According to r2SCAN+rVV10, magnesium mercury arsenide (MgHg$_2$As$_2$) [P4$_2$/nmc] has a ρ of 7.40 g/cm³, a cohesive energy (E$_{coh}$) of 2.00 eV/atom and a N(E$_F$) of 0.01 per eV per atom.

At the r2SCAN+rVV10 level, YRu2O5 [Pnma] (no spin) shows a ρ of 7.11 g/cm³, a cohesive energy (E$_{coh}$) of 5.99 eV/atom and a N(E$_F$) of 0.868 per eV per atom.

According to r2SCAN meta-GGA, the (11$\bar{2}$0) facet of tantalum niobium germanide (TaNb$_8$Ge) [R$\bar{3}$m] has a vacuum work function of 4.41 eV.

According to r2SCAN meta-GGA, niobium manganese tin germanide (Nb$_4$Mn$_8$Sn$_3$Ge) [Pm$\bar{3}$m] has a G of 47 GPa and a Young's modulus of 124 GPa.